First-principles data

With r²SCAN+rVV10, we obtain for polar orthorhombic (Pca21) Hf0.5Zr0.5O2 with Ba on 6.25% of the cation sites and compensating vacancies on 3.12% of the O sites ((111) film at +2% biaxial strain, one quasi-random Hf15Zr15Ba2O62 cell, lowest unconstrained path found for polarization reversal in 32 formula units) (remark: the polar phase is strongly distorted) a saddle-point volume per cation site of 35.03 Å^3 and a calculated band gap (at the transition state) of 4.2 eV. With r²SCAN+rVV10, we obtain for Al,H-codoped polar orthorhombic Hf0.5Zr0.5O2 (Pca2₁) with Al on 3.12% of cation sites and H on 1.56% of anion sites (zero stress, single Zr16Hf15AlO63H SQS, lowest-energy unconstrained switching path found, 32 f.u. reversed) a saddle-point volume per cation site of 33.33 Å^3 and a calculated band gap (at the transition state) of 4.7 eV.